Simulation summary

1. Ba2Ga2Al2Se7S [Cm]: rev-vdW-DF2 enthalpy of mixing ΔH_mix from the P4/nbm end members BaGaAlS4 and BaGaAlSe4 1.834 meV per atom